Computed values

Task: estimate the HSE06 result for Hg3BeTe4 (I-42m).
Answer: calculated E_gap 0.87 eV

Q: What does HSE06 give for TiSn₂O₆ (No. 136)?
A: The calculated E_gap is 3.58 eV.